First-principles data

1. Ta2WV2C5 (space group P3m1): DFT (r2SCAN) density of states within about 0.2 eV of the Fermi level 0.749 states/eV per atom
2. CsInRuH6 (space group P312): DFT-PBEsol (remark: without LO-TO splitting) highest zone-center phonon 1960 cm⁻¹
3. Ti4AsPS4 (space group P2/m): HSE06+D3(BJ) formation energy -1.38 eV per atom
4. V3Ta2NbC6 (space group P4mm): AM05 density of states within about 0.4 eV of the Fermi level 0.480 states/eV per atom
5. Ti3Ni2Ga (space group P4/mmm): hybrid DFT (HSE06) volume 14.2 Å³ per atom
6. ordered Cs0.5Rb0.5MgSb (space group P4mm): DFT-PBEsol theoretical smallest direct gap 1.005 eV
7. WPd3 (space group I4/mmm), uniaxial ε_[110] = +2%, ε⊥ = 0: EAM (force field) lowest optical phonon at the zone centre (negative if imaginary) 111.9 cm⁻¹
8. BaAgGaSn2 (space group I4mm): DFT-PBEsol (remark: without LO-TO splitting) highest zone-center phonon 190 cm⁻¹
9. Pt4Pd6LiZn (space group I4/mmm): MACE-MPA-0 (machine-learned potential) shear modulus (Hill average) 58.87 GPa, Young's modulus (Hill average) 157.8 GPa, elastic constant C11 221.2 GPa, elastic constant C12 141.1 GPa, elastic constant C13 142.1 GPa, elastic constant C33 191.2 GPa
10. MoAlO4 (space group Cmmm), on the lattice of MoInO4: r²SCAN+rVV10 magnetic moment 0.17 μB per atom
11. YScPdPt (space group Amm2): DFT-PBEsol theoretical band gap 0.00 eV
12. YTi2Mn3 (space group P4/mmm): DFT (LDA) (remark: doubtful) magnetic moment 0.81 μB per atom